Simulation summary

Q: What does DFT-r2SCAN give for the As_Si–Ge_Si pair in 4H-SiC (P6_3mc) (4H, Q = +1, Si–C bonds of 1.88–1.89 Å (4 bonds) at one Si site and 1.89–1.90 Å (4 bonds) at the other)?
A: The Si Bader charge (one atom, 3.9 Å from the defect center) is 2.78 e, the mean Bader charge per atom for 2 Si atoms lying 4.1 Å from the defect center is 2.77 e and the mean Bader charge per atom for 2 Si atoms lying 4.5 Å from the defect center is 2.79 e.

Task: estimate the PBEsol on rescaled r2SCAN geometries result for S at a vacancy trap on the Zr sublattice of ZrSi2 (Cmcm) (S coordinated by 2 Si + 5 Zr, Si host atoms displaced from ideal positions, incl. vacancy formation energy, S supplied by H2S with H2 given off, removed Zr referred to pure Zr) (remark: not checked against measurements).
Answer: solution energy without ZPE correction 4.64 eV and ΔE_sol (with r2SCAN ZPE correction) 4.54 eV